Computed values

N on O's site with added F near the interface of amorphous HfO2 on amorphous In2O3, 2.3 Å into the amorphous In2O3 from interface 1
functional: r2SCAN
remark: one site in one model; includes a wider rearrangement of the stack; an unsure charge correction; its depth differs with its charge; not checked against measurements
E_b(F) referenced to F interstitial 5.8 Å inside a-In2O3, bound > 0, E_F = E_V of a-In2O3: 2.03 eV